Crystal & Symmetry & Functional & Result \\
\hline
phenacite (Be2SiO4) & - & DFT-r2SCAN & rms atomic displacement of beryllium per Cartesian direction at 298 K 0.068 angstrom; rms atomic displacement of silicon per Cartesian direction at 298 K 0.054 angstrom; rms atomic displacement of oxygen per Cartesian direction at 298 K 0.065 angstrom \\
Cs2ZnBr4 & No. 62 & r2SCAN+rVV10 & rms atomic displacement of cesium per Cartesian direction at 298 K 0.200 angstrom; rms atomic displacement of zinc per Cartesian direction at 298 K 0.157 angstrom; rms atomic displacement of bromine per Cartesian direction at 298 K 0.204 angstrom \\